Relaxed structures from a DFT study of these cases:
- a 2-atom Bi cluster on Ru(0001), with a full layer of H in fcc hollows
- a single Bi adatom on Ru(0001), with a full layer of H in fcc hollows
- a 3-atom Bi cluster on Ru(0001), with a full layer of H in fcc hollows
- a 4-atom Bi cluster on Ru(0001), with a full layer of H in fcc hollows
- a 5-atom Bi cluster on Ru(0001), with a full layer of H in fcc hollows
- a 6-atom Bi cluster on Ru(0001), with a full layer of H in fcc hollows

They can include metastable forms and reference structures, such as a clean host or a free molecule. Learned potentials proposed many of the starting structures, and made any amorphous part.

A slab (Bi6H16Ru64), relaxed in r2SCAN+rVV10 with the first 32 atoms held:
86
Lattice="10.788 0 0 -5.394 9.3427 0 0 0 25.9" pbc="T T F"
Ru -0.002 1.559 2
Ru 2.695 1.559 2
Ru 5.392 1.559 2
Ru 8.089 1.559 2
Ru -1.35 3.894 2
Ru 1.347 3.894 2
Ru 4.044 3.894 2
Ru 6.741 3.894 2
Ru -2.699 6.23 2
Ru -0.002 6.23 2
Ru 2.695 6.23 2
Ru 5.392 6.23 2
Ru -4.047 8.566 2
Ru -1.35 8.566 2
Ru 1.347 8.566 2
Ru 4.044 8.566 2
Ru 1.347 0.78 4.126
Ru 4.044 0.78 4.126
Ru 6.741 0.78 4.126
Ru 9.438 0.78 4.126
Ru -0.002 3.116 4.126
Ru 2.695 3.116 4.126
Ru 5.392 3.116 4.126
Ru 8.089 3.116 4.126
Ru -1.35 5.452 4.126
Ru 1.347 5.452 4.126
Ru 4.044 5.452 4.126
Ru 6.741 5.452 4.126
Ru -2.699 7.787 4.126
Ru -0.002 7.787 4.126
Ru 2.695 7.787 4.126
Ru 5.392 7.787 4.126
Ru 0 1.556 6.216
Ru 2.691 1.566 6.218
Ru 5.396 1.557 6.183
Ru 8.094 1.563 6.204
Ru -1.362 3.887 6.228
Ru 1.35 3.893 6.229
Ru 4.035 3.895 6.218
Ru 6.746 3.906 6.237
Ru -0.001 6.245 6.228
Ru 2.699 6.23 6.216
Ru -1.358 8.555 6.237
Ru 1.345 8.559 6.205
Ru 4.058 8.557 6.24
Ru -2.721 6.243 6.275
Ru 5.407 6.238 6.253
Ru -4.047 8.549 6.253
H -0.129 4.747 7.569
H -2.679 4.767 7.613
H -1.422 6.945 7.614
Ru 1.342 0.801 8.315
Ru 4.077 0.829 8.294
Ru 6.744 0.778 8.291
Ru 9.412 0.782 8.31
Ru 2.718 3.103 8.341
Ru 5.367 3.063 8.294
Ru 4.024 5.446 8.315
Ru 2.681 7.809 8.311
Ru 8.076 3.044 8.374
Ru 0.012 3.085 8.412
Ru 1.381 5.455 8.412
Ru 0.054 7.835 8.374
Ru 5.394 7.786 8.377
Ru 6.645 5.432 8.603
Ru -2.729 7.88 8.603
Ru -1.344 5.448 8.884
H 10.684 0.086 9.32
H 2.798 0.22 9.322
H 5.254 4.475 9.321
H 3.92 7.055 9.321
H 5.433 0.067 9.356
H 1.367 2.284 9.378
H 4.044 2.337 9.4
H 6.704 2.27 9.356
H 9.453 2.268 9.392
H 2.752 4.683 9.378
H 1.415 7.03 9.392
H 2.708 9.337 9.372
H -2.911 6.352 9.469
Bi 0.455 4.409 10.771
Bi 7.972 4.163 10.921
Bi -0.967 7.366 10.921
Bi 5.287 6.112 11.087
Bi -3.998 8.716 11.087
Bi -3.08 6.451 13.099

A slab (Bi6H16Ru64), relaxed in r2SCAN+rVV10 with the first 32 atoms held:
86
Lattice="10.788 0 0 -5.394 9.3427 0 0 0 25.9" pbc="T T F"
Ru -0.002 1.559 2
Ru 2.695 1.559 2
Ru 5.392 1.559 2
Ru 8.089 1.559 2
Ru -1.35 3.894 2
Ru 1.347 3.894 2
Ru 4.044 3.894 2
Ru 6.741 3.894 2
Ru -2.699 6.23 2
Ru -0.002 6.23 2
Ru 2.695 6.23 2
Ru 5.392 6.23 2
Ru -4.047 8.566 2
Ru -1.35 8.566 2
Ru 1.347 8.566 2
Ru 4.044 8.566 2
Ru 1.347 0.78 4.126
Ru 4.044 0.78 4.126
Ru 6.741 0.78 4.126
Ru 9.438 0.78 4.126
Ru -0.002 3.116 4.126
Ru 2.695 3.116 4.126
Ru 5.392 3.116 4.126
Ru 8.089 3.116 4.126
Ru -1.35 5.452 4.126
Ru 1.347 5.452 4.126
Ru 4.044 5.452 4.126
Ru 6.741 5.452 4.126
Ru -2.699 7.787 4.126
Ru -0.002 7.787 4.126
Ru 2.695 7.787 4.126
Ru 5.392 7.787 4.126
Ru -0.004 1.558 6.226
Ru 2.702 1.557 6.227
Ru 5.385 1.556 6.237
Ru 8.084 1.554 6.226
Ru -1.35 3.897 6.226
Ru 1.348 3.893 6.226
Ru 4.042 3.89 6.207
Ru 6.744 3.891 6.22
Ru -2.694 6.231 6.207
Ru -0.003 6.237 6.228
Ru 2.69 6.229 6.221
Ru 5.392 6.23 6.233
Ru -4.046 8.57 6.221
Ru -1.345 8.561 6.236
Ru 1.348 8.573 6.236
Ru 4.041 8.57 6.207
Ru 1.327 0.821 8.307
Ru -0.002 3.116 8.32
Ru 8.135 3.113 8.308
Ru 5.368 3.155 8.348
Ru 1.322 5.413 8.308
Ru 4.024 5.423 8.339
Ru 6.775 5.446 8.339
Ru 5.38 7.819 8.336
Ru 3.994 0.748 8.407
Ru 6.738 0.839 8.406
Ru 9.447 0.778 8.394
Ru 2.693 3.125 8.392
Ru -1.356 5.445 8.392
Ru -2.721 7.746 8.352
Ru 0.051 7.76 8.408
Ru 2.743 7.789 8.352
H 5.392 0.002 9.247
H 7.969 0.006 9.297
H 4.089 2.235 9.295
H 6.748 2.496 9.3
H 5.49 4.831 9.345
H 1.475 6.927 9.3
H 4.102 6.852 9.339
H 6.566 7.025 9.34
H -1.288 7.113 9.297
H -2.842 9.271 9.302
H 0.143 0.072 9.389
H 1.351 2.316 9.398
H 9.414 2.346 9.4
H 8.058 4.508 9.392
H 0.013 4.689 9.4
H 2.569 4.781 9.392
Bi 4.113 3.867 10.853
Bi -2.709 6.3 10.853
Bi 3.99 8.523 10.854
Bi 3.669 0.56 11.267
Bi 6.74 1.215 11.265
Bi 0.373 7.571 11.268

A slab (Bi6H16Ru64), relaxed in r2SCAN+rVV10 with the first 32 atoms held:
86
Lattice="10.788 0 0 -5.394 9.3427 0 0 0 25.9" pbc="T T F"
Ru -0.002 1.559 2
Ru 2.695 1.559 2
Ru 5.392 1.559 2
Ru 8.089 1.559 2
Ru -1.35 3.894 2
Ru 1.347 3.894 2
Ru 4.044 3.894 2
Ru 6.741 3.894 2
Ru -2.699 6.23 2
Ru -0.002 6.23 2
Ru 2.695 6.23 2
Ru 5.392 6.23 2
Ru -4.047 8.566 2
Ru -1.35 8.566 2
Ru 1.347 8.566 2
Ru 4.044 8.566 2
Ru 1.347 0.78 4.126
Ru 4.044 0.78 4.126
Ru 6.741 0.78 4.126
Ru 9.438 0.78 4.126
Ru -0.002 3.116 4.126
Ru 2.695 3.116 4.126
Ru 5.392 3.116 4.126
Ru 8.089 3.116 4.126
Ru -1.35 5.452 4.126
Ru 1.347 5.452 4.126
Ru 4.044 5.452 4.126
Ru 6.741 5.452 4.126
Ru -2.699 7.787 4.126
Ru -0.002 7.787 4.126
Ru 2.695 7.787 4.126
Ru 5.392 7.787 4.126
Ru 8.082 1.549 6.224
Ru 0.004 1.557 6.223
Ru -1.346 3.902 6.212
Ru 1.353 3.89 6.221
Ru 4.042 3.895 6.238
Ru 6.735 3.888 6.217
Ru -2.688 6.236 6.206
Ru -0.009 6.242 6.214
Ru 2.697 6.235 6.215
Ru 5.392 6.232 6.211
Ru -4.038 8.563 6.226
Ru -1.348 8.555 6.248
Ru 1.331 8.57 6.247
Ru 4.038 8.561 6.218
Ru 2.704 1.558 6.251
Ru 5.386 1.553 6.26
Ru 1.292 0.78 8.325
Ru 9.444 0.774 8.324
Ru 0.011 3.074 8.315
Ru 8.152 3.127 8.289
Ru 6.739 5.436 8.272
Ru 1.367 5.457 8.277
Ru 2.727 7.79 8.328
Ru 5.356 7.816 8.314
Ru 4 0.751 8.431
Ru 6.767 0.775 8.401
Ru 2.686 3.145 8.406
Ru 5.391 3.149 8.394
Ru -1.344 5.402 8.41
Ru 4.041 5.461 8.382
Ru -2.739 7.735 8.416
Ru 0.027 7.769 8.467
H 6.829 2.401 9.151
H 4.027 2.276 9.262
H 7.985 4.641 9.319
H 0.113 4.657 9.294
H 1.465 6.928 9.347
H 6.581 6.924 9.287
H -1.346 7.005 9.285
H -2.803 9.287 9.289
H 0.013 9.338 9.317
H 1.319 2.328 9.386
H 9.446 2.31 9.38
H 2.477 4.755 9.381
H 5.53 4.886 9.374
H 4.044 7.038 9.385
H 2.718 9.318 9.39
H 5.394 9.34 9.402
Bi 4.008 4.106 10.931
Bi 6.44 2.072 11.17
Bi 3.61 0.814 11.286
Bi -1.248 4.925 11.254
Bi -3.145 7.247 11.25
Bi 0.216 7.623 11.315

A slab (Bi6H16Ru64), relaxed in RPBE with the first 32 atoms held:
86
Lattice="10.788 0 0 -5.394 9.3427 0 0 0 25.9" pbc="T T F"
Ru -0.002 1.559 2
Ru 2.695 1.559 2
Ru 5.392 1.559 2
Ru 8.089 1.559 2
Ru -1.35 3.894 2
Ru 1.347 3.894 2
Ru 4.044 3.894 2
Ru 6.741 3.894 2
Ru -2.699 6.23 2
Ru -0.002 6.23 2
Ru 2.695 6.23 2
Ru 5.392 6.23 2
Ru -4.047 8.566 2
Ru -1.35 8.566 2
Ru 1.347 8.566 2
Ru 4.044 8.566 2
Ru 1.347 0.78 4.126
Ru 4.044 0.78 4.126
Ru 6.741 0.78 4.126
Ru 9.438 0.78 4.126
Ru -0.002 3.116 4.126
Ru 2.695 3.116 4.126
Ru 5.392 3.116 4.126
Ru 8.089 3.116 4.126
Ru -1.35 5.452 4.126
Ru 1.347 5.452 4.126
Ru 4.044 5.452 4.126
Ru 6.741 5.452 4.126
Ru -2.699 7.787 4.126
Ru -0.002 7.787 4.126
Ru 2.695 7.787 4.126
Ru 5.392 7.787 4.126
Ru -0.004 1.557 6.275
Ru 2.703 1.556 6.278
Ru 5.387 1.554 6.288
Ru 8.083 1.553 6.278
Ru -1.35 3.898 6.274
Ru 1.35 3.893 6.275
Ru 4.042 3.889 6.254
Ru 6.742 3.892 6.27
Ru -2.693 6.231 6.254
Ru -0.003 6.238 6.279
Ru 2.692 6.23 6.27
Ru 5.392 6.23 6.281
Ru -4.046 8.568 6.27
Ru -1.344 8.563 6.288
Ru 1.346 8.573 6.288
Ru 4.04 8.57 6.254
Ru 1.329 0.812 8.394
Ru -0.002 3.116 8.404
Ru 8.127 3.116 8.394
Ru 5.37 3.151 8.442
Ru 1.328 5.419 8.395
Ru 4.028 5.428 8.431
Ru 6.768 5.448 8.431
Ru -2.718 7.75 8.444
Ru 2.737 7.79 8.444
Ru 5.381 7.813 8.429
Ru 4.001 0.749 8.513
Ru 6.736 0.833 8.513
Ru 9.445 0.779 8.494
Ru 2.693 3.123 8.494
Ru -1.355 5.446 8.493
Ru 0.046 7.765 8.513
H 5.392 0.002 9.413
H 7.967 0.004 9.444
H 4.1 2.232 9.441
H 6.754 2.495 9.429
H 1.475 6.92 9.429
H -1.288 7.114 9.442
H -2.843 9.277 9.43
H 0.136 0.07 9.504
H 1.347 2.312 9.501
H 9.416 2.35 9.502
H 8.071 4.518 9.505
H 0.019 4.685 9.502
H 2.571 4.765 9.506
H 5.493 4.82 9.47
H 4.103 6.852 9.467
H 6.57 7.029 9.468
Bi 4.124 3.859 11.037
Bi -2.708 6.313 11.036
Bi 3.977 8.518 11.037
Bi 3.638 0.548 11.463
Bi 6.743 1.249 11.46
Bi 0.401 7.548 11.461

A slab (Bi6H16Ru64), relaxed in PBEsol with the first 32 atoms held:
86
Lattice="10.788 0 0 -5.394 9.3427 0 0 0 25.9" pbc="T T F"
Ru -0.002 1.559 2
Ru 2.695 1.559 2
Ru 5.392 1.559 2
Ru 8.089 1.559 2
Ru -1.35 3.894 2
Ru 1.347 3.894 2
Ru 4.044 3.894 2
Ru 6.741 3.894 2
Ru -2.699 6.23 2
Ru -0.002 6.23 2
Ru 2.695 6.23 2
Ru 5.392 6.23 2
Ru -4.047 8.566 2
Ru -1.35 8.566 2
Ru 1.347 8.566 2
Ru 4.044 8.566 2
Ru 1.347 0.78 4.126
Ru 4.044 0.78 4.126
Ru 6.741 0.78 4.126
Ru 9.438 0.78 4.126
Ru -0.002 3.116 4.126
Ru 2.695 3.116 4.126
Ru 5.392 3.116 4.126
Ru 8.089 3.116 4.126
Ru -1.35 5.452 4.126
Ru 1.347 5.452 4.126
Ru 4.044 5.452 4.126
Ru 6.741 5.452 4.126
Ru -2.699 7.787 4.126
Ru -0.002 7.787 4.126
Ru 2.695 7.787 4.126
Ru 5.392 7.787 4.126
Ru -0.005 1.558 6.218
Ru 2.7 1.556 6.22
Ru 5.385 1.557 6.227
Ru 8.085 1.556 6.22
Ru -1.349 3.897 6.218
Ru 1.349 3.892 6.218
Ru 4.042 3.891 6.203
Ru 6.744 3.892 6.215
Ru -2.695 6.23 6.203
Ru -0.002 6.235 6.22
Ru 2.692 6.229 6.215
Ru 5.392 6.23 6.229
Ru -4.047 8.57 6.215
Ru -1.345 8.56 6.227
Ru 1.349 8.573 6.227
Ru 4.042 8.569 6.203
Ru 1.324 0.82 8.298
Ru -0.002 3.116 8.308
Ru 8.135 3.116 8.298
Ru 5.369 3.155 8.335
Ru 1.324 5.412 8.299
Ru 4.025 5.423 8.332
Ru 6.775 5.448 8.331
Ru -2.721 7.748 8.336
Ru 2.74 7.788 8.336
Ru 5.378 7.819 8.331
Ru 3.996 0.745 8.381
Ru 6.735 0.839 8.381
Ru 9.444 0.778 8.377
Ru 2.693 3.123 8.377
Ru -1.355 5.446 8.377
Ru 0.052 7.763 8.381
H 5.392 0.002 9.248
H 7.961 0.009 9.29
H 4.099 2.225 9.287
H 6.754 2.51 9.29
H 5.491 4.826 9.345
H 1.488 6.912 9.29
H 4.111 6.851 9.34
H 6.566 7.023 9.341
H -1.281 7.116 9.288
H -2.856 9.269 9.292
H 0.138 0.07 9.385
H 1.349 2.315 9.387
H 9.417 2.347 9.387
H 8.073 4.517 9.386
H 0.017 4.686 9.387
H 2.569 4.765 9.387
Bi 4.123 3.833 10.838
Bi -2.685 6.327 10.838
Bi 3.954 8.53 10.838
Bi 3.658 0.534 11.221
Bi 6.72 1.238 11.221
Bi 0.403 7.575 11.222

A slab (Bi6H16Ru64), relaxed in RPBE with the first 32 atoms held:
86
Lattice="10.788 0 0 -5.394 9.3427 0 0 0 25.9" pbc="T T F"
Ru -0.002 1.559 2
Ru 2.695 1.559 2
Ru 5.392 1.559 2
Ru 8.089 1.559 2
Ru -1.35 3.894 2
Ru 1.347 3.894 2
Ru 4.044 3.894 2
Ru 6.741 3.894 2
Ru -2.699 6.23 2
Ru -0.002 6.23 2
Ru 2.695 6.23 2
Ru 5.392 6.23 2
Ru -4.047 8.566 2
Ru -1.35 8.566 2
Ru 1.347 8.566 2
Ru 4.044 8.566 2
Ru 1.347 0.78 4.126
Ru 4.044 0.78 4.126
Ru 6.741 0.78 4.126
Ru 9.438 0.78 4.126
Ru -0.002 3.116 4.126
Ru 2.695 3.116 4.126
Ru 5.392 3.116 4.126
Ru 8.089 3.116 4.126
Ru -1.35 5.452 4.126
Ru 1.347 5.452 4.126
Ru 4.044 5.452 4.126
Ru 6.741 5.452 4.126
Ru -2.699 7.787 4.126
Ru -0.002 7.787 4.126
Ru 2.695 7.787 4.126
Ru 5.392 7.787 4.126
Ru -2.699 6.234 6.238
Ru 0.002 1.568 6.263
Ru 2.695 1.574 6.293
Ru 5.389 1.567 6.263
Ru 8.089 1.561 6.271
Ru -1.351 3.889 6.27
Ru 1.35 3.893 6.279
Ru 4.04 3.893 6.279
Ru 6.741 3.889 6.27
Ru 0.007 6.234 6.279
Ru 2.695 6.231 6.327
Ru 5.384 6.234 6.279
Ru -4.058 8.566 6.257
Ru -1.34 8.566 6.257
Ru 1.334 8.559 6.268
Ru 4.056 8.559 6.268
H 2.695 4.758 7.685
H 1.459 6.965 7.728
H 3.931 6.966 7.727
H 2.695 9.158 7.659
Ru 1.356 0.761 8.403
Ru 4.034 0.761 8.403
Ru -0.023 3.107 8.411
Ru 5.413 3.107 8.411
Ru 8.089 3.139 8.428
Ru -1.392 5.452 8.385
Ru 6.783 5.452 8.385
Ru -2.699 7.795 8.39
Ru 6.721 0.808 8.498
Ru 9.458 0.808 8.498
Ru 2.695 3.086 8.516
Ru -0.052 7.8 8.478
Ru 5.443 7.8 8.478
Ru 1.284 5.408 8.792
Ru 4.106 5.408 8.791
Ru 2.695 7.795 9.017
H 0.047 0.033 9.503
H 2.695 0.01 9.477
H 5.343 0.033 9.503
H 1.308 2.208 9.463
H 4.082 2.208 9.463
H -1.305 2.389 9.496
H 6.695 2.389 9.496
H -0.221 4.664 9.487
H 5.612 4.664 9.486
H 8.09 4.672 9.489
H -3.975 7.018 9.473
H -1.422 7.018 9.473
Bi 8.089 0.594 10.909
Bi 0.914 7.122 11.104
Bi 4.477 7.122 11.103
Bi 1.195 3.84 11.349
Bi 4.196 3.841 11.348
Bi 2.695 5.722 13.449

A slab (Bi6H16Ru64), relaxed in PBEsol with the first 32 atoms held:
86
Lattice="10.788 0 0 -5.394 9.3427 0 0 0 25.9" pbc="T T F"
Ru -0.002 1.559 2
Ru 2.695 1.559 2
Ru 5.392 1.559 2
Ru 8.089 1.559 2
Ru -1.35 3.894 2
Ru 1.347 3.894 2
Ru 4.044 3.894 2
Ru 6.741 3.894 2
Ru -2.699 6.23 2
Ru -0.002 6.23 2
Ru 2.695 6.23 2
Ru 5.392 6.23 2
Ru -4.047 8.566 2
Ru -1.35 8.566 2
Ru 1.347 8.566 2
Ru 4.044 8.566 2
Ru 1.347 0.78 4.126
Ru 4.044 0.78 4.126
Ru 6.741 0.78 4.126
Ru 9.438 0.78 4.126
Ru -0.002 3.116 4.126
Ru 2.695 3.116 4.126
Ru 5.392 3.116 4.126
Ru 8.089 3.116 4.126
Ru -1.35 5.452 4.126
Ru 1.347 5.452 4.126
Ru 4.044 5.452 4.126
Ru 6.741 5.452 4.126
Ru -2.699 7.787 4.126
Ru -0.002 7.787 4.126
Ru 2.695 7.787 4.126
Ru 5.392 7.787 4.126
Ru 0.004 1.569 6.209
Ru 2.695 1.571 6.235
Ru 5.387 1.569 6.209
Ru 8.089 1.568 6.217
Ru -1.352 3.887 6.217
Ru 1.347 3.887 6.233
Ru 4.043 3.888 6.233
Ru 6.743 3.887 6.217
Ru -2.699 6.234 6.183
Ru 0.002 6.231 6.228
Ru 5.389 6.231 6.228
Ru -4.054 8.566 6.202
Ru -1.344 8.566 6.202
Ru 1.329 8.562 6.222
Ru 4.061 8.562 6.222
Ru 2.695 6.225 6.271
H 2.695 9.222 7.516
H 2.695 4.713 7.573
H 1.433 6.993 7.575
H 3.957 6.993 7.576
Ru 1.356 0.756 8.298
Ru 4.035 0.756 8.298
Ru -0.029 3.103 8.316
Ru 5.42 3.103 8.317
Ru 8.089 3.138 8.335
Ru -1.403 5.458 8.288
Ru 6.794 5.458 8.288
Ru -2.699 7.793 8.287
Ru 6.713 0.814 8.386
Ru 9.466 0.814 8.386
Ru 2.695 3.076 8.449
Ru -0.074 7.807 8.364
Ru 5.465 7.807 8.364
Ru 1.279 5.417 8.597
Ru 4.111 5.417 8.598
Ru 2.695 7.803 8.761
H 1.31 2.184 9.341
H 4.08 2.183 9.341
H -0.228 4.673 9.336
H 5.619 4.674 9.336
H 0.045 0.037 9.383
H 2.696 0.007 9.356
H 5.346 0.037 9.383
H -1.316 2.385 9.386
H 6.707 2.385 9.386
H -2.699 4.674 9.381
H -3.971 7.011 9.362
H -1.427 7.011 9.362
Bi 8.089 0.526 10.719
Bi 0.964 7.107 10.861
Bi 4.426 7.107 10.861
Bi 1.191 3.844 11.031
Bi 4.2 3.844 11.031
Bi 2.696 5.707 13.113
